r2SCAN+rVV10 shifted to the HSE06 gap gives KYSiSe4 (space group P21) a n(589 nm) nearly ⊥ ab of 2.36, a b-axis refractive index at 589 nm of 2.44 and a principal refractive index at 589 nm (3° from a) of 2.50.